Calculated properties

amorphous In-Zn oxide (In:Zn = 1:5), Zn atom (bonded to 4 O at 1.94 to 2.08 Å), defect-free, quenched sample 3
functional: r2SCAN meta-GGA
remark: such values missed their lab check; a learned potential made the glass
zinc-67 quadrupolar coupling C_Q: 23.3 MHz
quadrupole asymmetry parameter η: 0.48

(001)-oriented anatase TiO₂ after surface hydroxylation (4.7 × 10¹⁴ terminal OH groups/cm²), C atom (in C8H19O3Ti; bonded to 3 H and C; one of 6 alike) of the adsorbed product of the step O-Ti(OtBu)3* + H2O → O-Ti(OH)(OtBu)2* + tBuOH (earlier: Ti(OtBu)4 binds at O-H and loses OtBu as tBuOH), coverage 0.78 per nm²
functional: PBEsol ΔSCF on r²SCAN+rVV10 geometries
remark: its lab check passed, but had no case like this; the real surface's full reconstruction is left out; the product may have lower forms
BE(C 1s) relative to E_vac of the surface prior to adsorption (single-line experimental calibration): 290.11 eV

4H-carborundum (P6₃mc, no. 186), Cl–C complex (Cl(C)–Cᵢ), on the hexagonal site of C, net spin 1 μB at charge 0 and 0 μB at charge -1
functional: r2SCAN meta-GGA
remark: it has rearranged away from the named sites; such values missed their lab check
relaxation energy in charge state 0, from the equilibrium geometry of charge state -1: 0.42 eV
Huang–Rhys S of the final charge state 0 after a vertical transition at the geometry of charge state -1: 5.8
ħω_eff, charge state q = 0, along the 0/-1 configuration coordinate: 65 meV
relaxation energy in charge state -1, from the equilibrium geometry of charge state 0: 0.33 eV
Huang–Rhys S of the final charge state -1 after a vertical transition at the geometry of charge state 0: 4.7
ħω_eff, charge state q = -1, along the 0/-1 configuration coordinate: 61 meV

a bilayer of GaSe-type In2SeTe (Se-In-In-Te from the bottom) on GaSe-type In2SeTe (Te-In-In-Se from the bottom) midway between AbbA BaaB and AbbA CbbC stacking, sites lettered from the bottom, anions in capitals
functional: optB86b-vdW
remark: not checked against measurements; sensitive to the choice of valence shells
stacking energy relative to AbbA BaaB: 17.84 meV per unit cell
vertical distance between the nearest atomic planes of adjacent layers: 3.092 angstrom